First-principles data

* OH-terminated amorphous SiO$_2$ (4.1 OH nm⁻²), reaction O-H* + Ru(cymene)(chd) → O-Ru(chd)(cymene·H)* (Ru(cymene)(chd) = (1,3-cyclohexadiene)(p-cymene)ruthenium) at a full inhibitor layer of bis(dimethylamino)dimethylsilane (bound by SiMe2(NMe2)2 + H* → SiC4H12N* + C2H7N; 2.1 per nm²), surface cell area 1.45 nm², p = 10 Pa: transition-state theory on rev-vdW-DF2//r²SCAN+rVV10 (remark: not checked against measurements; from a constrained structure, not a true saddle; one patch of a glass that a learned potential made; the product can fall back, so it assumes a further step that takes 1 s; the slab has a lower form; with estimated vibrations) log10 of the net rate per site in s⁻¹ at 150 °C, ignoring competing reactions -31.5, log10 of the net rate per site in s⁻¹ at 250 °C, ignoring competing reactions -28.6, log10 of the net rate per site in s⁻¹ at 350 °C, ignoring competing reactions -26.6